Compound; System; Functional; Remark; Result
amorphous GaZnO_x (Ga/Zn = 1/1); "O atom (bonded to 3 Ga; to 4 Ga without the defect; 3.29 Å from the defect) at an O vacancy (charge +2; the missing O was bonded to 1 Ga and 2 Zn; nearest metals Ga at 1.8 Å, Zn at 2.1 Å, Zn at 2.2 Å, Ga at 3.2 Å and Zn at 3.5 Å)"; r2SCAN; "not checked against measurements; a learned potential made the glass; without the cell's charged background, about 0.2 eV higher per unit of positive charge; with the core hole its sign may differ"; "initial-state O 1s core-level shift (CLS) from the mean O binding energy in the defect-free film 0.27 eV; defect-induced initial-state shift in the O 1s binding energy of the same atom -0.24 eV"
adsorbate-free Ru (0001) facet; S atom (bonded to 3 Ru of the surface) of reacted H2S (split into S (on Ru) and 2 × H (on Ru)), adsorption density 0.99 nm⁻²; r²SCAN ΔSCF on r²SCAN+rVV10 geometries; "not checked against measurements; other products may be lower"; "S 2p3/2 CLS relative to S coordinated to 2 H in an isolated H2S molecule, with the pre-adsorption surface work function added -3.72 eV; S 2p3/2 binding-energy shift excluding final-state relaxation, with the pre-adsorption surface work function added (reference: S bonded to 2 H in gas-phase H2S) 0.94 eV; final-state (FS) term of the S 2p3/2 CLS (ref. S bound to 2 H in H2S gas, adsorbate-free surface WF added) -4.66 eV"
cation-deficient wurtzite Al0.75Sc0.25N with 2.08% of cation sites vacant to compensate Si on 6.25% of cation sites; (0001) film, +1% biaxial strain, one Al32Sc12Si3N48 SQS; r²SCAN+rVV10; -; "mean q_B(Al) 2.49 e; mean q_B(Sc) 1.90 e; mean q_B(Si) 3.13 e; mean q_B(N) -2.33 e"
reaction Pt(acac)* → Pt* + acac* on Si-terminated PtSi(011) (axes b < a < c); acac: acetylacetonate; r²SCAN+rVV10//rev-vdW-DF2; this method puts whole depositions too far uphill; surface reaction energy ΔE, each adsorbate in its own cell 0.45 eV
bare Si(100) slab with p(2×2) dimer buckling; "C atom (bonded to H, 2 C and Ru; one of 9 alike) of intact adsorbed RuCp2, adsorption density 0.85 nm⁻²"; r²SCAN ΔSCF on r²SCAN+rVV10 geometries; "its lab check passed, but had no case like this; partly dissociated, with a bond stretched by over 18%"; binding energy E_b of the carbon 1s level with respect to the vacuum level of the surface without adsorbates (calibrated to one measured line) 290.03 eV
bare hexagonal La2O3(0001); reaction LaCl3(PEt3)* + 3 H* (on O) → La vacancy holding 3 H + LaCl3(PEt3)(g) at a top La atom (originally bonded to 6 O), 1.20 nm² cell; r²SCAN+rVV10; "not checked against measurements; a state may be metastable"; E_des(etch product) 4.71 eV
C dangling bond back-bonded to three Si atoms near the interface of SiO2 on the polar (0001) and (000-1) faces of 4H-SiC; 0.8 Å into the 4H-SiC from interface 2, the C face, (000-1), of 4H-SiC against SiO2, total charge 0, reaction: C• + NH3 → C-NH2 + H; HISS + transition-state theory with a kT/h prefactor; "one path at one site in one model; not checked against measurements"; "log10 of the zero-point-energy-corrected forward reaction frequency in Hz (s⁻¹) at 125 °C -30.3; log10 of the zero-point-energy-corrected forward reaction frequency in Hz (s⁻¹) at 400 °C -12.4; log10 of the ZPE-corrected reverse rate constant in s⁻¹ at 125 °C -3.7; log10 of the ZPE-corrected reverse rate constant in s⁻¹ at 400 °C 3.3"
nickel at a Σ5 coincidence-site-lattice symmetric tilt boundary in fcc Rh, (210) plane and [001] tilt axis; substituted for Rh, areal solute concentration 6.19 atoms/nm²; PBEsol + Landauer transport; "the same calculation in r2SCAN missed its lab check on pure metals' clean boundaries; the solute changed the boundary's structure; what a magnetic solute adds depends strongly on the functional; the functionals differ on the solute's moment; may not be converged; its magnetic state is unsure"; "spin-resolved specific resistance (spin up) 0.812 fΩ m²; RA of the spin-down channel alone 0.812 fΩ m²"
bcc Mo(110) / 4 atomic planes of bcc Ta(110) / fcc Cu(111) junction; stacking sequence from the bottom, 7:7:9 surface-cell match, coherency strain at most 3.9%, relative azimuthal rotation of close-packed rows between neighbours 0° then 6°; r2SCAN; an idealized interface; "interlayer spacing at the bottom Mo/Ta interface 2.29 Å; shortest Mo–Ta distance across the interface between the lower Mo and the Ta layer 2.78 Å"
gas-phase reaction Zr(NiPr2)4 → Zr(NiPr2)3 + NiPr2; -; PBE0-D3(BJ); -; "d(Zr-N) to the leaving ligand in the reactant 2.088 Å; total Mayer-Wiberg bond order to the leaving ligand 0.91; k_rel (relaxed force constant) of the bond undergoing dissociation 245 N/m; Bader charge of the leaving ligand in the reactant -0.61 e; D_e (frozen fragment geometries) 401 kJ/mol"
isolated neutral V–Ru diatomic system; lowest state identified, negative values mean the ruthenium end is negative; scalar-relativistic r²SCAN; -; "dipole moment μ at an interatomic distance of 0.25 Å 1.05 D; dipole moment μ at an interatomic distance of 0.3 Å 1.31 D; dipole moment μ at an interatomic distance of 0.35 Å 0.37 D; dipole moment μ at an interatomic distance of 0.4 Å -1.32 D; dipole moment μ at an interatomic distance of 0.45 Å -3.19 D; dipole moment μ at an interatomic distance of 0.5 Å 1.69 D"
antiferrodistortive SrTiO3; V_O–V_Ti complex, charge -1, spin 1/2, on the O site with 4 Sr and 2 Ti at a mean 2.49 Å, about C1 symmetry, nucleus: O with 1 Ti at 2.00 Å and 4 Sr at 2.49 to 3.06 Å, with the most spin; r²SCAN on HSE06 geometries; "this charge is never the stable one; some of the distortion may be the host's own; in a test radical the isotropic part was over 25% off the all-electron value"; "¹⁷O hyperfine coupling (A_xx + A_yy + A_zz)/3 -79.7 MHz; b(¹⁷O) in A∥ = a + 2b -107 MHz"
gas-phase reaction Al(N(CH3)2)(CH3)2 → AlH(CH3)2 + CH3NCH2; -; r²SCAN-D4//PBE0-D3(BJ); "the same calculation in ωB97M-V missed its lab check on main-group barriers; the saddle lies below the separated products"; enthalpy of activation at 298 K for a single step 146.7 kJ/mol
initially clean β-Si3N4(10-10) surface with 2 N replaced by 3 O at each of 4.5 sites per nm²; surface unit cell of 1.32 nm²; r²SCAN+rVV10; "a rebuilt layer, which a real surface needn't reach; the slab may be too thin"; "VBM of the upper half of the slab vs. vacuum -6.98 eV; CBM of the slab's upper half vs. vacuum -1.52 eV"
Si dangling bond (backed by three O) near the interface of SiO2 on Si(001) under 1.5% biaxial tension; 3.6 Å into the amorphous SiO2 from interface 2, E_F at the VBM of Si, vs. H2 molecules; HISS; "one site in one model; not checked against measurements"; "defect formation energy from the H-passivated site, charge state +1 1.86 eV; defect formation energy from the H-passivated site, charge state 0 2.03 eV; defect formation energy from the H-passivated site, charge state -1 4.19 eV"
SiH(NMe2)3 adsorbed on hydroxylated bixbyite Y2O3(111), with 3.1 bridging OH per nm²; molecular adsorption, coverage 0.52 nm⁻²; rev-vdW-DF2//r²SCAN+rVV10; not checked against measurements; adsorbate binding energy E_b (more negative = stronger binding) -0.91 eV